Computed values

Si(100)-(2×1), with one NH2 and one H on each dimer, and every NH2 on the same side of the row, loss peak (mostly the scissor of NH2 bonded to Si) in the infrared difference spectrum (after less before, reacting groups only, field normal to the surface, 20 cm-1 line width) of the step N-H* + SiMe3(NMe2) → N-SiMe3* + HNMe2, 1.2 nm² cell | r2SCAN+rVV10 (remark: not checked against measurements; the product may have lower forms) | equivalent single-line IR intensity of the bleach (peak-height basis, per cell): 21 km/mol
the gas-phase dissociation La(NHMe)3⁻ → La(NHMe)2 + NHMe⁻ | ωB97M-V//ωB97X-D3(BJ) (remark: not checked against measurements) | D(0 K): 3.43 eV
F-43m phase of BP with Ge-for-B substitution at 6.25% of the B positions (doping level 2.7×10²¹ cm⁻³), periodic array of neutral dopants, at the undoped r2SCAN lattice, no spin-orbit coupling | LAK on r2SCAN geometries (remark: the same calculation in HSE06 missed its lab check) | optical effective mass for the same electron doping modeled by a rigid Fermi-level shift in the undoped host: 0.452 m_e | unscreened ħω_p (undoped host, rigid bands, same electron concentration): 2.86 eV
(110) surface of germanium with every outermost atom terminated by a single hydrogen atom, etch step (*Ge)(*GeH)2Ge• + SF4(g) → (*Ge)(*GeH)2GeF + SF3(g) (the dangling bond taking F from SF4), 1.36 nm² cell | transition-state theory on r2SCAN+rVV10 (remark: this method missed its lab check on barriers; semilocal DFT tends to lower or remove radicals' barriers) | base-10 logarithm of the reaction rate in s⁻¹ per unoccupied site, starting from the gaseous reactant at 1 Torr and 25 °C: 1.5 | base-10 logarithm of the reaction rate in s⁻¹ per unoccupied site, starting from the gaseous reactant at 1 Torr and 250 °C: 1.6 | base-10 logarithm of the reaction rate in s⁻¹ per unoccupied site, starting from the gaseous reactant at 1 Torr and 600 °C: 1.9 | log10 of the forward rate constant (s⁻¹) at 25 °C, starting from the adsorbed reactant: 5.9 | log10 of the forward rate constant (s⁻¹) at 250 °C, starting from the adsorbed reactant: 8.9 | log10 of the forward rate constant (s⁻¹) at 600 °C, starting from the adsorbed reactant: 10.5
B3-type AlN with cation-site occupancies of 4.17% In and 4.17% Lu, stress-free, one quasi-random Al44In2Lu2N48 cell | HSE06 on r2SCAN+rVV10 geometries (remark: not checked against measurements) | valence-band-edge shift from the wurtzite phase, referenced to the anions: 0.04 eV | ΔCBM vs. wurtzite, anion alignment: -0.69 eV
initially clean, siloxane-terminated α-quartz SiO$_{2}$(0001) with 2.8 O/nm² replaced by Cl (2 Cl per O), reaction O(surface) + Cl2(g) → 2 Cl(surface) + 1/2 O2(g), 1.44 nm² cell | rev-vdW-DF2//r2SCAN+rVV10 (remark: not checked against measurements; a rebuilt layer, which a real surface needn't reach) | avg. reaction energy, zero to current coverage: 0.19 eV
otherwise clean Si(111)-2×2 with adatoms, reaction F* + H* → HF(g) (recombinative desorption) at an adatom and the nearest rest atom (Si-F and Ge-H), 1.54 nm² cell | r2SCAN+rVV10 (remark: not checked against measurements) | overall reaction energy, products separated: 2.51 eV | pre-desorption reaction energy (to adsorbed products): 2.16 eV | desorption energy of the gaseous product: 0.35 eV
amorphous oxide with a metal composition of In:Ga:Zn = 2:1:2, O atom (of a hydroxyl; neighbours Zn at 1.96 Å (which has 4 O), Zn at 2.01 Å (4 O), In at 2.28 Å (6 O); H at 0.981 Å; 0.98 Å from the defect) at interstitial H (charge +1; as a hydroxyl; nearest metals Zn at 2.5 Å, Zn at 2.5 Å, Ga at 2.5 Å, In at 2.7 Å and In at 3.2 Å), 1 eV broadening, energy scale calibrated to ZnO's measured peak | LAK with a full core hole on r2SCAN geometries (remark: such values missed their lab check; a learned potential made the glass) | E$_{onset}$ (O K-edge, σ = 0.25 Mb): 533.89 eV | centroid energy of the O K-edge absorption spectrum between 528 and 548 eV: 539.35 eV | position of the only O K-edge absorption peak: 536.7 eV
reaction Al(EtCp)* → Al* + (EtCp)* on Al-terminated NiAl(100) | optB88-vdW//rev-vdW-DF2 (remark: the same calculation in rev-vdW-DF2 missed its lab check; the barrier may be far too high, as the path may not begin at the reactant's lowest pose) | E$_{a}$,app (from the gas-phase reactant): -2.16 eV
HCO adsorbed on the (10$\bar{1}$5) face of ruthenium already covered with 1.8 cyclopentadienyl ligands per square nanometer, 1.69 nm² cell | optB88-vdW//rev-vdW-DF2 (remark: the same calculation in rev-vdW-DF2 missed its lab check on clean surfaces; the clean surface's cell may differ in width) | ΔE$_{ads}$ relative to the clean surface (positive = weaker adsorption): 0.07 eV
wurtzite AlN in P63mc, Ge on Al's site next to S on N's site, charge -1, spin 1/2, about Cs symmetry, nucleus: Al with 4 N at 1.86 to 1.91 Å, 3.18 Å from the atom with the most spin, mean of 2 alike | HSE06 (remark: the isotropic part lacks core polarization) | principal ²⁷Al hyperfine coupling of smallest magnitude: 7.52 MHz | aluminum-27 A-tensor principal value ranked second by magnitude: 8.09 MHz | largest-magnitude principal value of the ²⁷Al hyperfine tensor: 9.27 MHz
hydroxylated ($\bar{1}$11)-oriented monoclinic HfO$_{2}$ surface with 2.3 × 10¹⁴ terminal and 2.3 × 10¹⁴ bridging OH per cm², band of the Hf-O stretch of OH bonded to Hf and In (mixed with the symmetric In-C stretch of CH3 bonded to In; In-O stretch of OH bonded to Hf and In; one mode per cell) at the reacting site after the step O-H* + InMe3 → O-InMe2* + CH4, 1.3 nm² cell | PBEsol (remark: not checked against measurements; another conformer than in r2SCAN+rVV10; noisy force constants; the product may have lower forms; less sure, as it couples to atoms that were held; rough, from few k-points) | IR intensity per cell summed over both in-plane directions: 78 km/mol
C-type Dy$_{2}$O$_{3}$, Cr replacing Dy (Cr$_{\mathrm{Dy}}$), on the 8a site with 6 O neighbours at a mean 2.28 Å, with the pure elements as reservoirs | rev-vdW-DF2 with HSE06 band edges (remark: the guest's 4f shell is frozen; not checked against measurements) | formation energy with the Fermi level at midgap: 4.82 eV | defect charge state q (E$_{F}$ at midgap): 0.00 e
the gas-phase protolysis Sn(OH)Cl3 + H2O → Sn(OH)2Cl2 + HCl | transition-state theory with Eckart tunneling on r2SCAN-D4//ωB97X-D3(BJ) (remark: the same calculation in ωB97M-V missed its lab check on rates) | log10 of the bimolecular rate constant in cm³/(molecule·s) at 100 °C (high-pressure limit): -19.1 | log10 of the bimolecular rate constant in cm³/(molecule·s) at 200 °C (high-pressure limit): -18.0 | log10 of the bimolecular rate constant in cm³/(molecule·s) at 300 °C (high-pressure limit): -17.2 | log10 of the bimolecular rate constant in cm³/(molecule·s) at 400 °C (high-pressure limit): -16.7
periclase (MgO), vacancy–Ti complex (V$_{\mathrm{Mg}}$–Ti$_{\mathrm{Mg}}$), charge +1, spin 1/2, about Cs symmetry | r2SCAN on HSE06 geometries (remark: HSE06, which gave the structure, may spread the hole too far) | net unpaired spin on all magnesium atoms combined: -0.02 electrons | net unpaired spin on all oxygen atoms combined: 1.02 electrons | net unpaired spin on all titanium atoms combined: 0.00 electrons
reaction Rh(MeCp)(chd)* → Rh(cyclo[CH2CHCHCHCHCH])(MeCp)* + H* on Rh(111) precovered with 1.3 (MeCp) per nm², 1.57 nm² cell, chd: 1,3-cyclohexadiene | r2SCAN+rVV10//rev-vdW-DF2 (remark: the same calculation in rev-vdW-DF2 missed its lab check on clean surfaces' barriers; the slab's lower magnetic state isn't used) | activation energy from the adsorbed reactant: 0.66 eV | TS energy shift, covered minus clean surface, gas-referenced: 0.28 eV
O vacancy with 2 N in place of 2 O beside it near the interface of amorphous SiO2 on β-Ga2O3(-201), 1.0 Å into the β-Ga2O3 from interface 1 | HSE06 (remark: one site in one model; the defect moves or rebonds away from this site; includes a wider rearrangement of the stack; this method missed its lab check) | (+1/0) CTL referenced to the VBM of β-Ga$_{2}$O$_{3}$: 2.35 eV
amorphous oxide with a metal composition of In:Ga:Zn = 2:3:1, Zn atom (bonded to 4 O; 3.49 Å from the defect) at interstitial H (charge -1; as a hydroxyl; nearest metals Ga at 2.5 Å, In at 2.7 Å, Ga at 2.9 Å, In at 2.9 Å and Ga at 3.1 Å) | r2SCAN (remark: not checked against measurements; a learned potential made the glass; metals trap two of the electrons, and in HSE06 such forms are almost never as stable as charge +1; without the cell's charged background, about 0.2 eV higher per unit of positive charge; with the core hole its sign may differ) | initial-state ΔBE(Zn 1s) vs. the Zn mean in the defect-free film: -0.30 eV | initial-state Zn 1s core-level binding energy shift relative to the same atom in the defect-free structure: -0.07 eV
N vacancy with added O near the Si$_{2}$N$_{2}$O/Si(001) interface, 0.2 Å into the Si from interface 1 | TASK (remark: one site in one model; shallow levels aren't counted) | most stable defect charge state with the Fermi energy at the top of the silicon valence band: 1 e | stable defect charge at the n-type limit of the Si gap (E$_{F}$ = E$_{CBM}$): 0.00 e
Si(OCH$_{3}$)$_{2}$(OH)$_{2}$···H$_{2}$O precursor complex on the gas-phase protolysis pathway to Si(OCH$_{3}$)(OH)$_{3}$ + CH$_{3}$OH, singlet | ωB97X-D3(BJ) | ΔS with respect to the free reactants at 298 K and 1 bar: -137.1 J/(mol K) | net charge of the first reactant fragment from Hirshfeld population analysis: -0.03 e
amorphous In$_{2}$O$_{3}$, In atom (bonded to 5 O; to 6 O without the defect; 2.18 Å from the defect) at an O vacancy (charge 0; the missing O was bonded to 4 In; nearest metals In at 1.8 Å, In at 1.9 Å, In at 2.2 Å, In at 2.9 Å and In at 3.5 Å) | r2SCAN (remark: not checked against measurements; a learned potential made the glass; it may ionize in a larger cell; with the core hole its sign may differ) | initial-state ΔBE(In 1s) vs. the In mean in the defect-free film: 0.61 eV | initial-state In 1s core-level binding energy shift relative to the same atom in the defect-free structure: 0.36 eV
the aqueous equilibrium [Zn(H2O)6]²⁺ + C7H3NO4²⁻ ⇌ [Zn(C7H3NO4)(H2O)4] + 2 H2O, ligand, in any protonation state: dipicolinate | LC-ωPBE-D3(BJ)/SMD//B3LYP-D4 with no outer waters (remark: the same calculation in ωB97M-V/SMD missed its lab check; the method's mean absolute error on like measurements is 10.4 log units) | log10 of the complex formation constant at 25 °C: 16.0
TiTaN$_{2}$ in No. 141, Sb replacing N (Sb$_{\mathrm{N}}$), an ordered alloy | r2SCAN (remark: not checked against measurements) | Sb impurity formation energy, referenced to bulk Sb and N$_{2}$: 10.04 eV
amorphous Ga-Zn oxide (Ga:Zn = 1:1), O atom (bonded to 2 Ga and 1 Zn; to 2 Ga and 2 Zn without the defect; 1.77 Å from the defect) at interstitial H (charge +1; as a hydroxyl; nearest metals Ga at 2.3 Å, Ga at 2.3 Å, Zn at 2.4 Å, Ga at 2.7 Å and Zn at 3.0 Å) | HSE06 on r2SCAN geometries (remark: such values missed their lab check; a learned potential made the glass; includes a lasting rearrangement of the glass) | ¹⁷O quadrupolar coupling constant C_Q: 4.69 MHz
a-InZnO (In:Zn = 1:3), O atom (bonded to 2 In and 2 Zn; 2.12 Å from the defect) at an O vacancy holding one H (charge -1; as H on metal; the missing O was bonded to 3 In and 1 Zn; nearest metals In at 1.6 Å, In at 2.0 Å, Zn at 2.3 Å, In at 2.7 Å and In at 3.6 Å) | LAK on r2SCAN geometries (remark: such values missed their lab check; a learned potential made the glass; it may ionize in a larger cell; metals trap two of the electrons, and in HSE06 such forms are almost never as stable as charge +1; the sign means little, as η is near 1) | ¹⁷O quadrupolar coupling constant C_Q: 2.30 MHz
dissociation of adsorbed Si$_{3}$H$_{8}$ into SiH$_{3}$SiH$_{2}$SiH$_{2}$* and H* on Si-terminated CoSi$_{2}$(111) bearing 3.6 CO per nm², 1.12 nm² cell | harmonic transition-state theory on r2SCAN+rVV10//rev-vdW-DF2 (remark: the same calculation in rev-vdW-DF2 missed its lab check on clean surfaces' barriers) | log10 of the forward rate coefficient in s⁻¹ at 200 °C: 6.9 | log10 of the forward rate coefficient in s⁻¹ at 300 °C: 7.8 | log10 of the forward rate coefficient in s⁻¹ at 400 °C: 8.4 | log10 of the reverse rate coefficient in s⁻¹ per surface site at 300 °C, for unit coverages of the reacting species: 1.4 | log10 of the probability of reaction per impinging gas molecule at 300 °C, provided the layer does not block it: -5.1
additional B atom in a-Al$_{60}$Ti$_{40}$, in one cell, at the highest saddle of the easiest endless path, with nearby atoms Al 2.01, Ti 2.05, Ti 2.17, Al 2.25, Ti 2.31 Å away | r2SCAN (remark: a learned potential made the glass) | AIM charge of B: -2.25 e | approximate partial molar volume of boron (per atom): 10.1 Å3 | change in total magnetic moment of the supercell when B is added: -0.79 μ_B | largest displacement magnitude among host atoms (on Ti): 0.55 Å
4H-SiC in No. 186, N–P complex (N$_{\mathrm{i}}$–P$_{\mathrm{Si}}$), 4H polytype, charge +1, C1 symmetry, atom: the defect's P, with 4 C as neighbours | r2SCAN | single-atom spring constant k$_{max}$ along the stiffest direction with all other atoms clamped: 40.1 eV/Å² | middle eigenvalue of the on-site force-constant matrix with all other atoms held fixed: 31.3 eV/Å² | smallest eigenvalue of the on-site force-constant matrix with all other atoms held fixed: 29.9 eV/Å²
hydroxylated wurtzite ZnO(0001) (5.6 bridging OH/nm²), Mo atom (bonded to 6 C) of intact adsorbed Mo(CO)6, coverage 0.92 per nm² | r2SCAN on r2SCAN+rVV10 geometries (remark: the slab has an unscreened polarization field; a bond of the surface opens) | Mo Bader charge (ground state): 1.39 e | Bader charge of Mo with the core hole (hole charge included): 1.08 e | adsorbate Bader electron gain in the core-hole state (overstates charge transfer): 0.18
HF-mediated Si–O bond scission in aqueous SiF$_{3}$-OAl(OH)$_{2}$(H$_{2}$O) (a molecular model of aluminum silicate), 3 further explicit waters, etchant at 1 mol/L, associative path | ωB97M-V/C-PCM//B3LYP-D4 (remark: this method missed its lab check; in ωB97M-V/SMD it lies below a neighboring minimum, so is no barrier from that side; includes the metal's uptake of water; the metal may hold too few waters; forms with a further bridge, which can be much lower, were left out) | ΔG(isolated reactants → H-transfer TS4) at 25 °C: -25.4 kJ mol⁻¹
hydroxylated β-Ga2O3(010), with 5.8 terminal OH and 5.8 bridging OH per nm², reaction O-H* + WF6 → O-WF5* + HF (first ligand exchange), 1.37 nm² cell | RPBE//r2SCAN+rVV10 (remark: r2SCAN+rVV10 missed its lab check on barriers; a higher saddle may lie on the way; a lower path may exist) | TS energy vs. separated reactants: 0.85 eV | reverse activation barrier, largest minimum-to-saddle rise: 0.87 eV | overall reaction barrier, maximum energy rise from any state to a subsequent state, including product desorption: 0.85 eV
freestanding Hf$_{0.5}$Zr$_{0.5}$O$_{2}$ membrane with (001) faces and 6 cation layers, derived from the polar oIII polymorph (Pca2_1), polar axis c, Hf and Zr in alternate planes, with 1 × (O replaced by N on the positive face and H⁺ added on the negative face) per 26 Å² cell | r2SCAN+rVV10 (remark: not checked against measurements) | d_1,2 (cation layers numbered from the P+ surface): 2.205 Å